- N₂H₄* → 2 NH₂* on Ru(0001): rev-vdW-DF2 TS bond distance of the cleaving N–N bond 1.89 Å, transition-state imaginary-mode wavenumber with immobile slab atoms, sign dropped 391 cm^-1, q_ads(TS), net Bader charge -0.11 e, ZPE difference between transition state and initial state -0.10 eV
- CH₃CHCHC adsorbed on the Si-terminated HfSi(210) surface (b < c < a): rev-vdW-DF2 (remark: this method missed its lab check) reaction energy of formation from gaseous CH₄ and gaseous H₂ 3.33 eV
- Si(110) at 1 ML H coverage (one H on every top-layer Si), 1.25 nm² cell: HSE06-D3(BJ)//r2SCAN+rVV10 E_HOMO − E_vac of the slab -5.52 eV, conduction band minimum of the slab relative to vacuum -3.02 eV
- ligand-exchange equilibrium [Au(H₂O)₄]³⁺ + C₃H₂O₄²⁻ ⇄ [Au(C₃H₃O₄)(OH)(H₂O)₂]⁺ + H₂O in aqueous medium, ligand, in any protonation state: malonate: PBE0-D3(BJ)/SMD//B3LYP-D4 with no outer waters (remark: the same calculation in ωB97M-V/SMD missed its lab check; the method's mean absolute error on like measurements is 8.8 log units) log10 K_assoc at T = 25 °C 44.6